Simulation summary

AgNCO (space group P21/m) by vdW-DF -> computed band gap 2.15 eV
MgCrF₆ (space group #149), (11-20) surface plane, 9.6 Å thick layer by r²SCAN -> γ_surf 0.98 J/m²